Calculated properties

When the gas-phase ligand exchange TiF4 + TiCl4 → TiClF3 + TiCl3F is calculated with r2SCAN-D4//ωB97X-D3(BJ) (remark: not checked against measurements), the 298 K reaction enthalpy is 1.4 kJ mol⁻¹.
When the abstraction reaction of Al(CH3CH(CH3)O)(CH3)2 with F in the gas phase, yielding Al(CH3CH(CH2)O)(CH3)2 and HF is calculated with ωB97M-V//ωB97X-D3(BJ), the 298 K reaction enthalpy is -131.8 kJ mol⁻¹, the ΔG of reaction at 100 °C and 1 bar is -137.7 kJ mol⁻¹, the ΔG of reaction at 200 °C and 1 bar is -139.8 kJ mol⁻¹, the ΔG of reaction at 300 °C and 1 bar is -142.0 kJ mol⁻¹ and the ΔG of reaction at 400 °C and 1 bar is -144.2 kJ mol⁻¹.
When the gas-phase silylation Ni(Me-amd)2 + SiH4 → Ni(Me-amd)(SiH3) + HMe-amd (HMe-amd: N,N'-dimethylacetamidine, Me-amd: N,N'-dimethylacetamidinate) is calculated with PW6B95-D3(BJ)//ωB97X-D3(BJ) (remark: not checked against measurements), the 298 K reaction enthalpy is 113.5 kJ mol⁻¹.
When the gas-phase protolysis TaH3Cp2 + CH3SH → TaH3(CH3S)Cp + CpH is calculated with r2SCAN-D4//ωB97X-D3(BJ) (remark: the same calculation in ωB97M-V missed its lab check on transition metals' reaction enthalpies), the 298 K reaction enthalpy is 101.9 kJ mol⁻¹.
We ran PBE0-D3(BJ)//ωB97X-D3(BJ) on the gas-phase reaction MoCp2 + cyclo[NHSiH2NHSiH2] → MoH(cyclo[NSiH2NHSiH2])Cp2 (second reactant: a molecular model of a silazane ring of two Si; surface modeled: silicon nitride) (remark: not checked against measurements; a structure keeps a stray imaginary mode) and found that its 298 K reaction enthalpy is -88.0 kJ mol⁻¹.
When the gas-phase formation of WO(C2H5)F3 and Al(C2H5)2F from WOF4 and Al(C2H5)3 via ligand exchange is calculated with r2SCAN-D4//ωB97X-D3(BJ) (remark: not checked against measurements), the 298 K reaction enthalpy is -70.4 kJ mol⁻¹.
We ran PBE0-D3(BJ)//ωB97X-D3(BJ) on the gas-phase reaction Si(CH3)4 + N2H4 → Si(CH3)3(NHNH2) + CH4 and found that its 298 K reaction enthalpy is -56.6 kJ mol⁻¹.
When the oxidative addition Ir(acac)(CO) (g) + GeH4 (g) → IrH(GeH3)(acac)(CO) (g) (acac: acetylacetonate) is calculated with r2SCAN-D4//ωB97X-D3(BJ) (remark: the same calculation in ωB97M-V missed its lab check on transition metals' reaction enthalpies), the 298 K reaction enthalpy is -243.9 kJ mol⁻¹.
When the gas-phase reaction TaBr5 + CH3CH2OH → Ta(CH3CH2O)Br4 + HBr is calculated with ωB97M-V//ωB97X-D3(BJ) (remark: this method missed its lab check on transition metals' reaction enthalpies), the 298 K reaction enthalpy is -50.8 kJ mol⁻¹, the ΔG of reaction at 100 °C and 1 bar is -47.8 kJ mol⁻¹, the ΔG of reaction at 200 °C and 1 bar is -46.4 kJ mol⁻¹, the ΔG of reaction at 300 °C and 1 bar is -45.0 kJ mol⁻¹ and the ΔG of reaction at 400 °C and 1 bar is -43.7 kJ mol⁻¹.
When the gas-phase formation of TiH4 and AlH2I from TiH3I and AlH3 via ligand exchange is calculated with CCSD(T)//ωB97X-D3(BJ) (remark: not checked against measurements), the 298 K reaction enthalpy is 57.2 kJ mol⁻¹.
When the gas-phase formation of HfHI3 and SiI(CH3)3 from HfI4 and SiH(CH3)3 via ligand exchange is calculated with ωB97M-V//ωB97X-D3(BJ) (remark: not checked against measurements), the 298 K reaction enthalpy is 83.8 kJ mol⁻¹, the ΔG of reaction at 100 °C and 1 bar is 75.2 kJ mol⁻¹, the ΔG of reaction at 200 °C and 1 bar is 72.1 kJ mol⁻¹, the ΔG of reaction at 300 °C and 1 bar is 68.8 kJ mol⁻¹ and the ΔG of reaction at 400 °C and 1 bar is 65.2 kJ mol⁻¹.
We ran r2SCAN-D4//ωB97X-D3(BJ) on the gas-phase protolysis SiBr4 + (CH3)3CNH2 → SiBr3NHC(CH3)3 + HBr and found that its 298 K reaction enthalpy is 6.4 kJ mol⁻¹.
We ran PBE0-D3(BJ)//ωB97X-D3(BJ) on the gas-phase reaction WH(CH3)5 + H2 → WH2(CH3)4 + CH4 (remark: the same calculation in ωB97M-V missed its lab check on transition metals' reaction enthalpies) and found that its 298 K reaction enthalpy is -68.9 kJ mol⁻¹.
We ran CCSD(T)//ωB97X-D3(BJ) on the gas-phase reaction SiCl(CH3)2(NH2) + NH3 → SiCl(CH3)(NH2)2 + CH4 and found that its 298 K reaction enthalpy is -65.2 kJ mol⁻¹.
When ZrF4 + CH3CH(CH3)OH → Zr(CH3CH(CH3)O)F3 + HF (protonolysis, gas phase) is calculated with PW6B95-D3(BJ)//ωB97X-D3(BJ) (remark: the same calculation in ωB97M-V missed its lab check on transition metals' reaction enthalpies), the 298 K reaction enthalpy is 22.8 kJ mol⁻¹.
We ran PW6B95-D3(BJ)//ωB97X-D3(BJ) on the gas-phase protolysis ScCl3 + HBr → ScBrCl2 + HCl (remark: the same calculation in ωB97M-V missed its lab check on transition metals' reaction enthalpies) and found that its 298 K reaction enthalpy is -1.2 kJ mol⁻¹.
When the gas-phase reaction WH3Cl3 + H2 → WH4Cl2 + HCl is calculated with PW6B95-D3(BJ)//ωB97X-D3(BJ) (remark: the same calculation in ωB97M-V missed its lab check on transition metals' reaction enthalpies), the 298 K reaction enthalpy is 100.8 kJ mol⁻¹.
We ran r2SCAN-D4//ωB97X-D3(BJ) on the gas-phase abstraction Cu(hfac)(cod) + OH → Cu(cyclo[CH2CH2CHCHCH2CHCHCH])(hfac) + H2O (cod: 1,5-cyclooctadiene, hfac: hexafluoroacetylacetonate) (remark: the same calculation in ωB97M-V missed its lab check on transition metals' reaction enthalpies) and found that its 298 K reaction enthalpy is -140.7 kJ mol⁻¹.
We ran PW6B95-D3(BJ)//ωB97X-D3(BJ) on the gas-phase reaction WCl6 + PH3 → W(PH2)Cl5 + HCl (remark: the same calculation in ωB97M-V missed its lab check on transition metals' reaction enthalpies) and found that its 298 K reaction enthalpy is 52.9 kJ mol⁻¹.
We ran r2SCAN-D4//ωB97X-D3(BJ) on the gas-phase oxidative addition RuCl4 + HCl → RuHCl5 (remark: the same calculation in ωB97M-V missed its lab check on transition metals' reaction enthalpies; a ground state's spin is unsure; spin-contaminated; a species has a lower, rearranged form) and found that its 298 K reaction enthalpy is 131.6 kJ mol⁻¹.
We ran ωB97M-V//ωB97X-D3(BJ) on the gas-phase abstraction Ru(cymene)(chd) + OH → Ru(cyclo[CH2CHCHCHCHCH])(cymene) + H2O (chd: 1,3-cyclohexadiene, cymene: p-cymene) (remark: this method missed its lab check on transition metals' reaction enthalpies) and found that its 298 K reaction enthalpy is -134.5 kJ mol⁻¹, its ΔG of reaction at 100 °C and 1 bar is -142.3 kJ mol⁻¹, its ΔG of reaction at 200 °C and 1 bar is -144.2 kJ mol⁻¹, its ΔG of reaction at 300 °C and 1 bar is -146.2 kJ mol⁻¹ and its ΔG of reaction at 400 °C and 1 bar is -148.2 kJ mol⁻¹.
We ran PBE0-D3(BJ)//ωB97X-D3(BJ) on the addition reaction MoO2Br2 + HBr → MoO(OH)Br3 in the gas phase (remark: not checked against measurements) and found that its 298 K reaction enthalpy is -3.4 kJ mol⁻¹.
When the gas-phase formation of NiClI and SiH2ClI from NiCl2 and SiH2I2 via ligand exchange is calculated with PW6B95-D3(BJ)//ωB97X-D3(BJ) (remark: not checked against measurements), the 298 K reaction enthalpy is -32.5 kJ mol⁻¹.
We ran PBE0-D3(BJ)//ωB97X-D3(BJ) on the gas-phase reaction Hf(N(CH3)2)3Cp + Si(NH2)4 → Hf(N(CH3)2)2(NH2)Cp + Si(NH2)3(N(CH3)2) (second reactant: a molecular model of an amino group; surface modeled: silicon nitride) (remark: not checked against measurements) and found that its 298 K reaction enthalpy is 2.6 kJ mol⁻¹.
We ran r2SCAN-D4//ωB97X-D3(BJ) on the gas-phase reaction BH2CH3 + H2 → BH3 + CH4 and found that its 298 K reaction enthalpy is 3.2 kJ mol⁻¹.
When the gas-phase silylation reaction SnCl2 + SiHCl3 → Sn(SiCl3)Cl + HCl is calculated with CCSD(T)//ωB97X-D3(BJ) (remark: not checked against measurements), the 298 K reaction enthalpy is 126.1 kJ mol⁻¹.
We ran PW6B95-D3(BJ)//ωB97X-D3(BJ) on HfF4 + (CH3)3CNH2 → Hf((CH3)3CNH)F3 + HF (protonolysis, gas phase) (remark: the same calculation in ωB97M-V missed its lab check on transition metals' reaction enthalpies) and found that its 298 K reaction enthalpy is 93.6 kJ mol⁻¹.
When the gas-phase reaction SiH2I2 + (CH3)3CNH2 → SiH2INHC(CH3)3 + HI is calculated with PBE0-D3(BJ)//ωB97X-D3(BJ), the 298 K reaction enthalpy is 13.6 kJ mol⁻¹.
We ran ωB97M-V//ωB97X-D3(BJ) on the gas-phase reaction GeH4 + CH3CH(CH3)OH → GeH3OCH(CH3)2 + H2 and found that its 298 K reaction enthalpy is -11.2 kJ mol⁻¹, its ΔG of reaction at 100 °C and 1 bar is -1.9 kJ mol⁻¹, its ΔG of reaction at 200 °C and 1 bar is 0.6 kJ mol⁻¹, its ΔG of reaction at 300 °C and 1 bar is 2.9 kJ mol⁻¹ and its ΔG of reaction at 400 °C and 1 bar is 4.9 kJ mol⁻¹.
We ran PBE0-D3(BJ)//ωB97X-D3(BJ) on the gas-phase protolysis Nb(N(CH3)2)5 + HCl → Nb(N(CH3)2)4Cl + HN(CH3)2 (remark: the same calculation in ωB97M-V missed its lab check on transition metals' reaction enthalpies) and found that its 298 K reaction enthalpy is -105.3 kJ mol⁻¹.
We ran ωB97M-V//ωB97X-D3(BJ) on the gas-phase ligand exchange Rh(C2H4)2(acac) + AlCl3 → Rh(C2H4)2Cl + Al(acac)Cl2 (acac: acetylacetonate) (remark: not checked against measurements) and found that its 298 K reaction enthalpy is -78.5 kJ mol⁻¹, its ΔG of reaction at 100 °C and 1 bar is -85.0 kJ mol⁻¹, its ΔG of reaction at 200 °C and 1 bar is -86.5 kJ mol⁻¹, its ΔG of reaction at 300 °C and 1 bar is -88.0 kJ mol⁻¹ and its ΔG of reaction at 400 °C and 1 bar is -89.5 kJ mol⁻¹.
When gas-phase PH3 activation by Rh(CH2CHCH2)(CO)2 through oxidative addition to yield RhH(CH2CHCH2)(PH2)(CO)2 is calculated with ωB97M-V//ωB97X-D3(BJ) (remark: this method missed its lab check on transition metals' reaction enthalpies; a species has a lower, rearranged form), the 298 K reaction enthalpy is 19.6 kJ mol⁻¹, the ΔG of reaction at 100 °C and 1 bar is 76.2 kJ mol⁻¹, the ΔG of reaction at 200 °C and 1 bar is 91.5 kJ mol⁻¹, the ΔG of reaction at 300 °C and 1 bar is 106.6 kJ mol⁻¹ and the ΔG of reaction at 400 °C and 1 bar is 121.5 kJ mol⁻¹.